Simulation summary

Formula & Symmetry & Method & Result & observed \\
\hline
actinium scandium neptunium oxide (AcScNpO6) & P-31c, No. 163 & r²SCAN+U & depth of the opposite-spin VBM below the overall VBM 0.19 eV; E_CBM(opposite spin) − E_CBM 0.13 eV & - \\
Zr-Rh-Cu compound Zr4RhCu & Cmmm, No. 65 & DFT (r2SCAN) & Bader volume averaged over Zr sites 17.6 Å3; Bader volume averaged over Rh sites 24.6 Å3; Bader volume averaged over Cu sites 18.6 Å3 & - \\
cesium rubidium mercury fluoride (Cs2RbHgF5) & Immm, No. 71 & DFT (r2SCAN) & effective mass of electrons 0.69 mₑ & - \\
Cs2BaNb2O7 & C2/m & DFT (r2SCAN) & electron effective mass m_e* along the a direction 0.46 mₑ; effective electron mass in the b direction 0.62 mₑ & - \\
Ca2RhB & R3m & r²SCAN+rVV10 & optical dielectric constant (real part, 633 nm) -2.2; imaginary part of the dielectric function at 633 nm 13 & - \\
BaZrGeO5 & C2/c & hybrid DFT (HSE06) & computed minimum direct band gap 5.35 eV; computed E_gap with SO coupling 5.34 eV & - \\
V-W-Os compound V2WOs & Fm-3m, No. 225 & DFT (r2SCAN) & imaginary dielectric function ε_2 (interband only) at 3 eV 27; imaginary dielectric function ε_2 (interband only) at 5 eV 20 & - \\
strontium magnesium silicide (SrMg6Si2) & P4/mmm, No. 123 & DFT (r2SCAN) & imaginary dielectric function ε_2 (interband only) at 0.5 eV 45; imaginary dielectric function ε_2 (interband only) at 0.75 eV 28; imaginary dielectric function ε_2 (interband only) at 1 eV 29; imaginary dielectric function ε_2 (interband only) at 1.25 eV 26; imaginary dielectric function ε_2 (interband only) at 1.5 eV 26; imaginary dielectric function ε_2 (interband only) at 2 eV 32 & - \\
silver scandium tin sulfide (Ag2Sc2SnS6) & C2/m, No. 12 & DFT (r2SCAN) & single-crystal elastic constant C46 -0.4 GPa & - \\
Ti-W-Ni compound TiWNi6 & P-6m2, No. 187 & DFT (r2SCAN) & optical dielectric constant (real part, 633 nm) 7.0; imaginary part of the dielectric function at 633 nm 45 & - \\
chromium titanium selenide (Cr2TiSe4) & C2/m, No. 12 & DFT (r2SCAN) & B_0 73 GPa & - \\
Tm2Fe12P7 & P-6 & DFT (r2SCAN) & per-atom electron population of the occupied Tm(5d) states 2.5; per-atom electron population of the occupied Fe(3d) states 6.8; barycentre of the filled part of the Fe 3d band referenced to the Fermi energy -2.68 eV; per-atom electron population of the occupied P(3p) states 3.8; barycentre of the filled part of the P 3p band referenced to the Fermi energy -5.40 eV & - \\
Y2TeS2 & P-3m1 & r²SCAN+rVV10 & formation energy per atom -2.16 eV/atom & - \\
cobalt germanide (CoGe) & Pnma, No. 62 & DFT (r2SCAN) & cell volume per atom 13.1 Å³/atom & - \\
Rh-Pd-Au compound RhPd8Au2 & C2/m, No. 12 & DFT (r2SCAN) & magnitude of the Rh spin magnetic moment with spin-orbit coupling 1.27 μ_B; magnitude of the Pd spin magnetic moment with spin-orbit coupling 0.33 μ_B; net μ_spin (SOC) 3.92 μB per formula unit & - \\
strontium cerium rhodium oxide (Sr2CeRhO6) & P21/c, No. 14 & hybrid DFT (HSE06) & computed minimum direct band gap 1.58 eV & - \\
6H-perovskite NaBa3Ru2O9 & - & hybrid DFT (HSE06) & computed energy band gap 0.00 eV & - \\
Hf-Mn-Zn compound HfMnZn11 & C2/m, No. 12 & DFT (r2SCAN) & magnitude of the Mn spin magnetic moment with spin-orbit coupling 3.50 μ_B & - \\
Sc-Ti-Pd compound Sc4TiPd5 & P4/mmm, No. 123 & DFT (r2SCAN) & single-crystal elastic constant C11 157 GPa; single-crystal elastic constant C12 112 GPa; single-crystal elastic constant C13 110 GPa; single-crystal elastic constant C33 159 GPa; single-crystal elastic constant C44 44.0 GPa; single-crystal elastic constant C66 45.1 GPa & - \\
Hf6PdSn2 & P-62m & DFT (r2SCAN) & imaginary dielectric function ε_2 (interband only) at 3 eV 12; imaginary dielectric function ε_2 (interband only) at 5 eV 9.5 & - \\
platinum scandium bromide (PtSc7Br12) & R-3, No. 148 & r²SCAN+rVV10 & depth of the opposite-spin VBM below the overall VBM 0.32 eV; E_CBM(opposite spin) − E_CBM 0.09 eV & - \\
SrBeGe2O6 & C2/c, No. 15 & hybrid DFT (HSE06) & computed energy band gap 5.06 eV & - \\
copper manganese oxide (CuMn2O6) & P-31m, No. 162 & r²SCAN+U & shortest Mn–O bond length 1.87 Å; shortest Cu–O bond length 2.00 Å & - \\
LaScTcO6 & C2 & DFT (r2SCAN) & effective mass of electrons 6.00 mₑ & - \\
Sr8Cu4Mn6O15S4 & C2/m, No. 12 & DFT (r2SCAN) & S-site V_zz 1.89 ×10²¹ V/m²; asymmetry parameter η of the S EFG tensor 0.12; S NQCC (absolute value) 3.17 MHz; S NQR frequency ν_NQR (highest line) 1.59 MHz & - \\
CsCr(AsO4)2 & C2/m & r²SCAN+U & shortest As–O bond length 1.63 Å; shortest Cr–O bond length 1.85 Å; shortest Cs–O bond length 3.07 Å & - \\
beta-MnSe & - & DFT (r2SCAN) & Néel temperature T_N 94 K; T_ord (mean field) 249 K; Weiss temperature θ_W -708 K; magnon bandwidth 38 meV & Néel temperature = 110 K (zincblende), Curie-Weiss temperature = -444 K (β, zincblende) \\
Np3(SH)S5 & Cmc21, No. 36 & DFT (r2SCAN) & shortest H–S bond length 1.35 Å; shortest Np–S bond length 2.66 Å & - \\
barium aluminum hydride (BaAlH5) & Pna21, No. 33 & DFT (r2SCAN) & electron effective mass m_e* along the a direction 0.72 mₑ; electron effective mass along the c axis 0.89 mₑ; effective electron mass in the b direction 0.90 mₑ & - \\
silver platinum plutonium oxide (AgPtPuO6) & P-31c, No. 163 & DFT (r2SCAN) & computed energy band gap 0.17 eV & - \\
LiSrBS3 & Pnma, No. 62 & r²SCAN shifted to the HSE06 gap & refractive index along the a axis at 589 nm 2.15; refractive index along the b axis at 589 nm 2.28; refractive index for 589 nm light polarised parallel to the c-axis 2.12 & - \\
NiAsO2 & P1, No. 1 & r²SCAN+U & electron DOS effective mass 4.8 mₑ; effective DOS N_c (T = 300 K) 2.6e+20 cm^-3; energy distance to the next-lowest conduction band with the same spin orientation 0.66 eV; effective mass (holes) 3.1 mₑ; density of states effective mass of holes 6.1 mₑ; VB effective density of states at 300 K 3.8e+20 cm^-3 & - \\